Q: What does r²SCAN give for C on O's site in α-Ga2O3 in R-3c (charge -1, 1 unpaired electron)?
A: The d(C–Ga) for the 2 closest Ga atoms is 1.93 Å, the radial force constant k_r between C and each of its 2 nearest Ga neighbours is 12.8 eV/Å², the d(C–Ga) for the 3rd–4th nearest Ga atoms is 2.05 Å and the radial force constant per pair for the 3rd to 4th shortest C–Ga distances is 5.2 eV/Å².